First-principles data

When C10H6O6 (C2/c) (at 1.5 GPa) is calculated with HISS, the theoretical band gap is 3.39 eV.
We ran N12-SX on C₁₀H₂Cl₂O₂S₂ (P2₁/c) (under an applied pressure of 4 GPa) and found that its theoretical band gap is 1.07 eV.
We ran r²SCAN on BaCdPt (P4/nmm) ((001)-plane biaxial strain: +2.4%, cell clamped out of plane) and found that its theoretical band gap is 0.00 eV.
We ran HISS on TiNbCo₂Cu (P4₂/mnm) and found that its theoretical band gap is 0.00 eV.